{"compound": "elementary step Rh(cyclo[CH₂CHCHCHCHCH])(ads) → Rh(ads) + cyclo[CH₂CHCHCHCHCH](ads) on the Rh(211) surface", "method": "optB88-vdW//rev-vdW-DF2", "remark": "this method puts whole depositions too far uphill", "ΔE_rxn (species adsorbed separately) [eV]": 0.05}
{"compound": "the reaction IrCl(CO)3* → IrCl(CO)2* + CO* on Si-terminated IrSi(011) (axes b < a < c)", "method": "rev-vdW-DF2", "remark": "this method puts whole depositions too far uphill", "ΔE_rxn (species adsorbed separately) [eV]": -0.51}
{"compound": "bare Co(0001)", "system": "reaction MoCl5 → MoCl4* + Cl* at a full inhibitor layer of acetylacetone (enol) (bound by Hacac → C5H7O2* + ½ H2; 2.7 per nm²), 1.47 nm² cell", "method": "r²SCAN+rVV10", "remark": "not checked against measurements; a product has no bond to the surface, and might desorb", "reaction energy to the adsorbed products, relative to the separated reactants [eV]": -1.81}
{"compound": "reaction MoO(PhEt)* → Mo(PhEt)* + O* on Mo(321)", "system": "PhEt: ethylbenzene", "method": "optB88-vdW//rev-vdW-DF2", "remark": "this method puts whole depositions too far uphill", "ΔE_rxn (species adsorbed separately) [eV]": 0.12}
{"compound": "the reaction Zn(C2H5)* + H* → Zn* + C2H6* on Ni(111)", "method": "optB88-vdW//rev-vdW-DF2", "remark": "this method puts whole depositions too far uphill", "ΔE_rxn (species adsorbed separately) [eV]": -0.10}
{"compound": "reaction TiCpCl* → TiCl* + (Cp)* on Al-terminated Al3Ti(110)", "method": "optB88-vdW//rev-vdW-DF2", "remark": "this method puts whole depositions too far uphill", "ΔE_rxn (species adsorbed separately) [eV]": 1.18}
{"compound": "amorphous Al₂O₃ with 7.2 OH/nm²", "system": "reaction MoOF4 → MoOF3* + F* (with one of the surface's OH pulled off it and onto the Mo), 1.11 nm² supercell", "method": "r²SCAN+rVV10", "remark": "not checked against measurements; one patch of a glass that a learned potential made; the slab has a lower form", "reaction energy to the adsorbed products, relative to the separated reactants [eV]": -2.14}
{"compound": "the reaction SiCl(CH3)3* → Si(CH3)3* + Cl* on Ir(111)", "method": "rev-vdW-DF2", "remark": "not checked against measurements", "ΔE_rxn (species adsorbed separately) [eV]": -0.70}
{"compound": "cyclo[CH₂CH₂CH₂CH₂CH]* → cyclo[CH₂CH₂CH₂CHCH]* + H* on Ni/Si-terminated NiSi(111)", "method": "RPBE//rev-vdW-DF2", "remark": "not checked against measurements", "ΔE_rxn (species adsorbed separately) [eV]": -0.03}
{"compound": "amorphous SiO₂ with 4.1 OH sites per square nanometer on which Ru(PhEt)(Et-chd) has chemisorbed by Ru-O bond formation and H transfer from surface O-H to the Et-chd ligand", "system": "reaction Ru(PhEt)(Et-chd·H)* + H2 → RuH(PhEt)* + Et-chd·H2, 1.45 nm² supercell", "method": "HSE06-D3(BJ)//r²SCAN+rVV10", "remark": "not checked against measurements; one patch of a glass that a learned potential made; the precursor's own reaction is doubtful; the slab has a lower form", "reaction energy to the adsorbed products, relative to the separated reactants [eV]": -0.64, "overall energy change of reaction from isolated reactants to isolated products [eV]": 0.12, "desorption energy of the gaseous by-product [eV]": 0.75}
{"compound": "surface reaction CH₃NCH₂* → CH₃NCH* + H* on the Ni-terminated δ-Ni₂Si(100) surface (axes b < a < c)", "method": "rev-vdW-DF2", "remark": "not checked against measurements", "ΔE_rxn (species adsorbed separately) [eV]": -0.01}
{"compound": "reaction Ru(EtCp)(dmpd)* + O* → Ru(cyclo[C(CHCH3)CHCHCHCH])(dmpd)* + OH* on Ru(0001)", "system": "dmpd: 2,4-dimethylpentadienyl", "method": "r²SCAN+rVV10//rev-vdW-DF2", "remark": "this method puts whole depositions too far uphill; an adsorbed state has a lower form, perhaps behind a barrier", "ΔE_rxn (species adsorbed separately) [eV]": -2.21}
{"compound": "the reaction CO* → C* + O* on Si-terminated CoSi2(111) precovered with 3.6 CO per nm²", "system": "1.12 nm² cell", "method": "optB88-vdW//rev-vdW-DF2", "remark": "not checked against measurements", "ΔE_rxn (species adsorbed separately) [eV]": 1.53}
{"compound": "hydroxylated m-ZrO₂(1̄11) surface (4.5 bridging OH/nm²)", "system": "reaction O-H* + MoOCl4 → O-MoOCl3* + HCl, 1.33 nm² supercell", "method": "rev-vdW-DF2//r²SCAN+rVV10", "remark": "not checked against measurements", "overall energy change of reaction from isolated reactants to isolated products [eV]": -1.96}
{"compound": "Al(C₂H₅)Br₂* dissociation into AlBr₂* and C₂H₅* on the Al/Sc-terminated Al₃Sc(111) surface", "method": "r²SCAN+rVV10//rev-vdW-DF2", "remark": "this method puts whole depositions too far uphill", "ΔE_rxn (species adsorbed separately) [eV]": 0.27}
{"compound": "surface step H₂* + F* → HF* + H* over Al-terminated RuAl(100)", "method": "r²SCAN+rVV10//rev-vdW-DF2", "remark": "not checked against measurements", "ΔE_rxn (species adsorbed separately) [eV]": 1.65}